First-principles data

DFT-PBE predicts that a two-dimensional structure of ordered MoSSe0.5Te0.5 has a calculated max. energy gap near EF of 1.236 eV and a calculated energy gap between occupied and unoccupied states of 1.236 eV.